Calculated properties

rutile-type TiO2 with 1 Ga and 1 P substituted on the Ti sublattice per 8-formula-unit cell, minimum-energy configuration among those examined, no residual stress, sp. gr. P1, rutile parent-cell axes (a ≤ b) / DFT (LDA) (remark: the same calculation in PBEsol on the r2SCAN+rVV10 structure missed its lab check; functionals give different space groups) / optical dielectric constant ε_opt (E ∥ a): 6.22 / relative permittivity at optical frequencies for E ∥ b: 6.22 / high-frequency relative permittivity parallel to the c axis: 7.48
anatase TiO2:Al (2 Al replacing Ti, 1 O vacancy, 8-formula-unit cell), single SQS, zero stress, space group P-1, ideal anatase axes with a ≤ b / DFT (LDA) (remark: the same calculation in PBEsol on the r2SCAN+rVV10 structure missed its lab check; the anatase cell is partly reconstructed; its symmetry isn't settled) / optical dielectric constant ε_opt (E ∥ a): 5.53 / relative permittivity at optical frequencies for E ∥ b: 5.60 / high-frequency relative permittivity parallel to the c axis: 5.64
rutile modification of TiO2, (110) film clamped to the lattice of WO2, space group Imma, the ideal rutile cell's axes a ≤ b / DFT (PBEsol) (remark: the same calculation in PBEsol on the r2SCAN+rVV10 structure missed its lab check) / optical dielectric constant ε_opt (E ∥ a): 6.25 / relative permittivity at optical frequencies for E ∥ b: 6.25 / high-frequency relative permittivity parallel to the c axis: 8.06
rutile-structured TiO2 with 1 barium substituted for titanium and 1 missing oxygen atom per 8 formula units, most stable of the configurations tested, unstressed, monoclinic Cm, axes as in ideal rutile with a ≤ b / DFT (LDA) (remark: the same calculation in PBEsol on the r2SCAN+rVV10 structure missed its lab check; the rutile cell is partly reconstructed) / optical dielectric constant ε_opt (E ∥ a): 5.29 / relative permittivity at optical frequencies for E ∥ b: 5.29 / high-frequency relative permittivity parallel to the c axis: 5.81
rutile-structured TiO2 with W-for-Ti substitutions and Ti vacancies (2 and 1, respectively, per 8 f.u.), stress-free C2/m cell, most stable ordering found, in the frame of the ideal rutile cell with a ≤ b / DFT (PBEsol) (remark: the same calculation in PBEsol on the r2SCAN+rVV10 structure missed its lab check) / optical dielectric constant ε_opt (E ∥ a): 6.69 / relative permittivity at optical frequencies for E ∥ b: 6.69 / high-frequency relative permittivity parallel to the c axis: 7.06
rutile-structured TiO2 with 1 magnesium substituted for titanium and 1 missing oxygen atom per 8 formula units, most stable of the configurations tested, unstressed, monoclinic Cm, axes as in ideal rutile with a ≤ b / PBEsol on r²SCAN+rVV10 geometries (remark: this method missed its lab check) / optical dielectric constant ε_opt (E ∥ a): 6.05 / relative permittivity at optical frequencies for E ∥ b: 6.05 / high-frequency relative permittivity parallel to the c axis: 6.85
perovskite BaZrO3, stress-free, space group I4/mcm, pseudocubic axes a ≤ b ≤ c / r²SCAN+rVV10 (remark: not checked against measurements; its symmetry isn't settled; from finite fields, so perhaps 2-3% low) / optical dielectric constant ε_opt (E ∥ a): 4.48 / relative permittivity at optical frequencies for E ∥ b: 4.49 / high-frequency relative permittivity parallel to the c axis: 4.50
(Sc, Nb) co-doped CaTiO3 perovskite (1 Sc and 1 Nb on Ti sites per 8 f.u.), most stable configuration found, fully relaxed, P1 symmetry, pseudocubic a ≤ b ≤ c / DFT (LDA) (remark: the same calculation in PBEsol on the r2SCAN+rVV10 structure missed its lab check) / optical dielectric constant ε_opt (E ∥ a): 5.92 / relative permittivity at optical frequencies for E ∥ b: 5.93 / high-frequency relative permittivity parallel to the c axis: 5.94
rutile-structured TiO2 with 2 aluminum substituted for titanium and 1 missing oxygen atom per 8 formula units, lowest-energy configuration found, (101) film strained 50% of the way to the RuO2 lattice, space group P1, ideal rutile axes / PBEsol on r²SCAN+rVV10 geometries (remark: this method missed its lab check) / optical dielectric constant ε_opt (E ∥ a): 5.62 / relative permittivity at optical frequencies for E ∥ b: 5.57 / high-frequency relative permittivity parallel to the c axis: 6.52
perovskite SrTiO3 with 1 Sr replaced by Cd in a supercell of 4 formula units, stress-free, space group Amm2, pseudocubic axes a ≤ b ≤ c / DFT (LDA) (remark: the same calculation in PBEsol on the r2SCAN+rVV10 structure missed its lab check) / optical dielectric constant ε_opt (E ∥ a): 6.46 / relative permittivity at optical frequencies for E ∥ b: 6.73 / high-frequency relative permittivity parallel to the c axis: 6.53
rutile modification of TiO2, (110) film clamped to the lattice of RhO2, space group Cmm2, the ideal rutile cell's axes a ≤ b / DFT (PBEsol) (remark: the same calculation in PBEsol on the r2SCAN+rVV10 structure missed its lab check) / optical dielectric constant ε_opt (E ∥ a): 7.40 / relative permittivity at optical frequencies for E ∥ b: 7.40 / high-frequency relative permittivity parallel to the c axis: 7.82
perovskite SrHfO3 with 2 substitutional Ta_Hf and 1 V_Sr in 8 formula units, most stable configuration found, fully relaxed, P1 symmetry, pseudocubic a ≤ b ≤ c / PBEsol on r²SCAN+rVV10 geometries (remark: this method missed its lab check) / optical dielectric constant ε_opt (E ∥ a): 4.54 / relative permittivity at optical frequencies for E ∥ b: 4.53 / high-frequency relative permittivity parallel to the c axis: 4.59